- perovskite BaTiO₃ with 2 Ba replaced by Sr and 2 Ti by Zr in a supercell of 8 formula units, one special quasirandom structure, stress-free, monoclinic Cm: r²SCAN+rVV10 (remark: not checked against measurements) effective co-ordination number of barium 11.8, maximum Ba displacement from the ideal position 0.12 Å, average length of the bonds to titanium 1.932 Å, minimum first-shell bond length R_min of Ti 1.830 Å, effective co-ordination number of titanium 4.9, maximum Ti displacement from the ideal position 0.22 Å